Calculated properties

Task: estimate the HSE06//r2SCAN+rVV10 result for H-capped 4H-SiC(0001̄) with 1.0 H per nm² swapped for F (one H on every top C before exchange) (in-plane supercell area: 0.98 nm2) (remark: on the hexagonally stacked one of this polytype's two terraces; r2SCAN+rVV10 missed its lab check on level shifts).
Answer: highest occupied level of the slab's upper half (relative to vacuum) -4.88 eV and lowest unoccupied level of the slab's upper half (relative to vacuum) -1.44 eV

Task: estimate the HSE06//r2SCAN+rVV10 result for HBr-adsorbed rutile SnO₂(110) (surface density 2.3 HBr nm⁻², no preadsorbed species) (in-plane supercell area: 1.29 nm2) (remark: sensitive to the slab's thickness).
Answer: highest occupied level of the slab's upper half (relative to vacuum) -8.39 eV and lowest unoccupied level of the slab's upper half (relative to vacuum) -5.39 eV

Q: What does r2SCAN+rVV10 give for initially pristine α-MoO₃(010) with HBr adsorbed at 7.0 nm⁻² (in-plane supercell area: 1.29 nm2) (remark: a rebuilt layer, which a real surface needn't reach; the slab may be too thin)?
A: The highest occupied level of the slab's upper half (relative to vacuum) is -7.38 eV and the lowest unoccupied level of the slab's upper half (relative to vacuum) is -6.08 eV.